Simulation summary

1. UNi₄Zn [No. 216], neutral Zn monovacancy (V_Zn), cell size N_atoms = 24: rMS-RPBEl density of states within about 0.4 eV of the Fermi level 1.333 states/eV per atom
2. ordered RhIn₀.₂Al₀.₈ [No. 123], Tl on the Al site (Tl_Al) (site 1 of 2), substituted fraction x = 1/16: DFT (r2SCAN) substitution energy 3.63 eV
3. baddeleyite TiO₂(010) slab, 9.7 Å thick: DFT (PBEsol) mean distance to the nearest neighbour 1.880 Å, distance between the film's outermost nuclei 8.684 Å, shortest distance between two atoms 1.769 Å
4. TaMoN [No. 129], Sb on the Ta site (Sb_Ta), substituted fraction x = 1/8: r2SCAN+SOC substitution energy 5.18 eV
5. CdZn₂S₃(11-20) slab [No. 160], 5.8 Å thick: hybrid DFT (HSE06) computed smallest direct gap 3.353 eV
6. AgCu₅ [No. 65]: EAM (force field) (remark: without LO-TO splitting) highest zone-center phonon 241 cm-1
7. AgBiOSe(101) slab [No. 129], 7.3 Å thick: DFT (PBEsol) surface energy 0.64 J/m2
8. Ta₃CN₂ [No. 187], O on the C site (O_C), substituted fraction x = 1/8: MACE-MPA-0 (machine-learned potential) substitution energy -2.28 eV
9. CdZn₂O₃ [No. 6], neutral O monovacancy (V_O) (site 1 of 6), 24-atom simulation cell, with respect to the elemental phases: DFT (r2SCAN) formation energy 2.94 eV
10. La₅Ir₂O₁₂ [No. 12]: r2SCAN+rVV10 (remark: doubtful: a missing or small moment may come from starting with too little spin, or none) density of states within about 0.4 eV of the Fermi level 0.321 states/eV per atom
11. Pb₄SnSeTe₄ [No. 107]: hybrid DFT (HSE06) computed band gap 0.61 eV
12. ordered HfSe₁.₅Te₀.₅ [No. 12], Sb on the Te site (Sb_Te), substituted fraction x = 1/4: rVV10 (remark: doubtful: it relaxed to a cell whose proportions differ from the given one's by over 8%) density of states within about 0.4 eV of the Fermi level 0.227 states/eV per atom
13. LaLuNb2O8 [P2], F substituting for O (site 1 of 4), 1 in 16: hybrid DFT (HSE06) (remark: doubtful: two programs disagree under PBEsol) computed widest gap near the Fermi level 3.227 eV, net spin moment of the cell 1 μB, largest spin moment on one atom 0.473 μB
14. In2Te3, Al substituting for In (site 1 of 2) in a sheet, 1 in 14: DFT (PBEsol) ionization potential 4.60 eV
15. Bi₃Sb₃S₂Te₇ [No. 1], atomically thin sheet, number of layers: 1: r2SCAN+D3(BJ) formation energy -0.15 eV/atom
16. CdPbAsP(010) slab [No. 9], 8.6 Å thick: r2SCANh computed band gap 1.07 eV